First-principles data

lanthanum dihydride, film, in (111) orientation,, ~10 Å thick, outermost H replaced by Br by PBE => N(E) within ~0.2 eV of E_F 0.275 states/eV per atom
monoclinic As4KRbRe4(010) in C2/m, no. 12, 7.9 Å thin film by LDA => N(E) within ~0.2 eV of E_F 0.755 states/eV per atom
rhombohedral NbSTe in R3m, no. 160, two-dimensional structure, 4-layer-thick film by rev-vdW-DF2 => N(E) within ~0.2 eV of E_F 1.086 states/eV per atom
MoReS4 in Cm by rev-vdW-DF2 => N(E) within ~0.2 eV of E_F 0.441 states/eV per atom
monoclinic NbS4W in Cm, no. 8 by rev-vdW-DF2 => N(E) within ~0.2 eV of E_F 0.484 states/eV per atom
rhombohedral dibarium nitride(11-20) in R-3m, no. 166, 9.8 Å thin film by PBEsol => N(E) within ~0.2 eV of E_F 0.448 states/eV per atom
hexagonal ScSn3(0001) in P63/mmc, no. 194, 11.3 Å thin film by PBEsol => N(E) within ~0.2 eV of E_F 0.733 states/eV per atom
monoclinic HfSe2Te2Zr in Pm, no. 6, two-dimensional structure, 2-layer-thick film by PBE => N(E) within ~0.2 eV of E_F 0.200 states/eV per atom
fluorite-type PtGa2 in Fm-3m, (110) surface, 4.2 Å film by PBEsol => N(E) within ~0.2 eV of E_F 0.523 states/eV per atom
delta-TiH2 in Fm-3m, (111) surface, 15.3 Å film by LDA => N(E) within ~0.2 eV of E_F 0.711 states/eV per atom
cubic elemental iron(111) in Fm-3m, no. 225, 5.9 Å thin film by r²SCAN (remark: doubtful) => N(E) within ~0.2 eV of E_F 1.532 states/eV per atom
monoclinic MoNb(100) in P2/m, no. 10, 9.3 Å thin film by PBEsol => N(E) within ~0.2 eV of E_F 0.684 states/eV per atom